Simulation summary

| compound | space group | case | method | remark | result |
|---|---|---|---|---|---|
| [AgCl2]⁻(aq) | - | singlet with a linear ligand arrangement | B3LYP-D4/C-PCM with no outer waters | - | bond distance between Ag and Cl 2.374 Å |
| zinc-blende GeSi | F-43m | S on Ge's site | G0W0 from r²SCAN + r²SCAN relaxation energies | not converged with the cell's size; not checked against measurements | ε(+1/+2) − E_v 0.41 eV; ε(0/+1) − E_v 0.84 eV |
| β-Ga2O3 | C2/m | interstitial H, charge +1, Cs symmetry, atom: the defect's H, with 1 O as neighbours | r²SCAN | - | H...O separation to the closest acceptor toward which the O-H bond is directed 1.42 Å; donor–acceptor distance d(O···O) for the closest acceptor faced by O–H 2.48 Å; angle at H between the donor O and the nearest acceptor (O) that the O-H group faces 180 deg |
| 3C-GaP | - | native P interstitial (P_i), charge 0, spin 1/2, about Cs symmetry, nucleus: P with 1 P at 2.10 Å and 1 Ga at 2.24 Å, part of the defect and with the most spin | DD-PBE0 on HSE06 geometries | - | integrated spin magnetization in the atom's Voronoi volume 0.516 electrons |